Simulation summary

monoclinic ZrO₂, Sr–N defect pair (Sr_Zr–N_O), charge -1, on the O site with 3 Zr at 2.05 to 2.16 Å, atom: N with 1 O at 1.53 Å, 3 Zr at 2.08 to 2.53 Å and 1 Sr at 2.68 Å, part of the defect
functional: r2SCAN ΔSCF
remark: such values missed their lab check
N 1s BE shift referenced to the nitrogen-on-oxygen defect with charge -1: 2.58 eV
initial-state term of ΔE_B(N 1s) (reference: N on the O site, defect charge -1): 2.14 eV
final-state screening term in ΔE_B(N 1s) relative to N_O(q = -1): 0.44 eV

Si₃N₄/Al₀.₂₅Ga₀.₇₅N stack with interfaces on the polar Al₀.₂₅Ga₀.₇₅N faces, N atom (bonded to 3 Si at 1.66 to 1.73 Å; 2.3 Å from the defect's centre; 3.9 Å into the amorphous Si3N4 from the interface at the N face (000-1) of Al0.25Ga0.75N) at an N vacancy (charge -1; 4.0 Å into the amorphous Si3N4 from the interface at the N face (000-1) of Al0.25Ga0.75N) in a stack
functional: r2SCAN ΔSCF on HSE06 geometries
remark: atoms' shifts narrowly missed their lab check; one small model of the interface; a bond of the stack has broken
N 1s BE shift vs. the same atom without the defect: -0.54 eV

bare Ge(100) p(2×2) surface with tilted dimers, N atom (bonded to 2 C and Zr) of intact adsorbed ZrCp(NMe2)3, coverage 0.78 per nm²
functional: PBEsol ΔSCF on r2SCAN+rVV10 geometries
remark: not checked against measurements; less sure, as electrons probably drifted into a level that the hole pulls down
ΔE_B(N 1s) referenced to the mean of 3 N atoms bonded to 2 C and Zr in gas-phase CpZr(NMe2)3: 1.10 eV

beta-Si₃N₄, Ti–C defect pair (Ti_Si–C_Si), charge 0, atom: N with 1 C at 1.47 Å, 1 Si at 1.75 Å and 1 Ti at 1.92 Å, 1.5 Å from the defect
functional: r2SCAN ΔSCF
remark: such values missed their lab check
ΔE_B(N 1s) relative to the same site in the perfect lattice: -0.07 eV
ΔE_B(N 1s) relative to the perfect-crystal N site average: -0.37 eV
N 1s initial-state CLS vs. the equivalent site in defect-free bulk: 0.42 eV
final-state relaxation contribution to the N 1s BE shift from the perfect-lattice value at the same site: -0.49 eV

wurtzite AlN (P6₃mc), Al-site Au, charge -2, atom: N with 3 Al at 1.81 Å and 1 Au at 2.29 Å, 2.3 Å from the defect
functional: HSE06 ΔSCF on r2SCAN geometries
remark: such values missed their lab check
N 1s core-electron binding energy shift (ΔCEBE) relative to the pristine lattice: -2.03 eV

anatase TiO₂(001) hydroxylated to 4.7 terminal OH groups/nm², N atom (in H3N2; bonded to 2 H and N, and to Ti of the surface; accepting an H bond from O) of the adsorbed product of the step OH* + N2H4 → NHNH2* + H2O, coverage 0.78 per nm²
functional: r2SCAN ΔSCF on r2SCAN+rVV10 geometries
remark: not checked against measurements; the real surface's full reconstruction is left out; the product may have lower forms
N 1s XPS chemical shift referenced to the N atom bonded to N and 2 H in the free N₂H₄ molecule: 0.33 eV
initial-state N 1s binding energy shift with respect to N bound to 2 H and another N in gaseous N₂H₄: 2.71 eV
N 1s final-state shift vs. N with 2 H and one N as nearest neighbors in N₂H₄ vapor: -2.38 eV

hydroxylated α-Al₂O₃(0001) surface with 15.3 bridging OH groups per nm², N atom (bonded to 3 C and Al) of intact adsorbed AlH3(NEtMe2), coverage 0.73 per nm²
functional: r2SCAN ΔSCF on r2SCAN+rVV10 geometries
remark: not checked against measurements
core-level N 1s binding-energy shift (relative to N bonded to 3 C and Al in gaseous AlH3(NEtMe2)): -1.61 eV
initial-state part of the N 1s shift (relative to N bonded to 3 C and Al in gaseous AlH3(NEtMe2)): -0.91 eV
final-state (screening) part of the N 1s shift (relative to N bonded to 3 C and Al in gaseous AlH3(NEtMe2)): -0.70 eV

(101) face of alpha-cristobalite SiO₂ carrying 4.9 hydroxyls per square nanometre as single silanols, N atom (in a molecule with no bond to the surface; bonded to 2 C and Zr; one of 4 alike) of intact adsorbed Zr(NMe2)4, coverage 0.61 per nm²
functional: r2SCAN ΔSCF on r2SCAN+rVV10 geometries
remark: not checked against measurements; at best metastable, as a reacted form is lower
nitrogen 1s binding energy minus that of nitrogen bonded to 2 carbon atoms and one zirconium atom in gaseous Zr(NMe2)4: 0.68 eV
nitrogen 1s binding-energy shift due to initial-state effects, relative to N bonded to 2 C and Zr in an isolated TDMAZr molecule: 1.27 eV
final-state effect in the N 1s core-level binding energy shift with respect to N coordinated to 2 C and Zr in gas-phase TDMAZ: -0.59 eV